DFT results

NiScSe (P4/nmm) by r2SCAN+rVV10 => maximum local moment m_max 0.70 Bohr magnetons, net magnetization 0.00 T, energy of the lowest non-ferromagnetic order relative to the ferromagnetic state -65.3 meV per magnetic atom
orthorhombic CuCoO₂ (Pca2₁) by r2SCAN+U => maximum local moment m_max 2.73 Bohr magnetons, net magnetization 0.01 T, modulus of the electron spin polarization P(E_F) 71 %, energy of the lowest non-ferromagnetic order relative to the ferromagnetic state -132 meV per magnetic atom